crystal, space group, system, theory, remark, result
α-cristobalite SiO2(101) with 4.9 single silanols per nm², -, "reaction O-AlMe2* + OH → O-AlMe(CH2)* + H2O (hydrogen abstraction by a radical; following O-H* + AlMe3 → O-AlMe2* + CH4; the grafted Al is bonded to one O and one OH of the surface), 1.63 nm² cell", r²SCAN+rVV10, -, highest occupied level of the slab relative to the vacuum level before the reaction -6.67 eV; slab ε_LUMO referenced to the vacuum level (before reaction) -1.56 eV; ε_HOMO of the product slab relative to the vacuum level after removal of any volatile product -6.20 eV; vacuum-referenced LUMO level of the slab after the step and desorption of any gaseous product -3.19 eV
InGaZnO4, P2/m, "Li on Zn's site, Ga and Zn ordered in rows, charge 0, spin 1/2, about C1 symmetry, nucleus: Ga with 5 O at 1.87 to 2.12 Å, 1.91 Å from the atom with the most spin", r²SCAN on HSE06 geometries, "the sign means little, as η is near 1", ⁶⁹Ga nuclear quadrupole coupling eQV_zz/h -11.0 MHz